According to HSE06, the point defect Li_Cu in Cu2 Sr2 Zn1 [C2/m] (site fraction 1/14) has a density of states within about 0.4 eV of the Fermi energy of 0.473 states/eV per atom.
According to WC, Ru substituting for Nb in Nb [Im-3m] (1 in 32) has a density of states within about 0.4 eV of the Fermi energy of 1.332 states/eV per atom.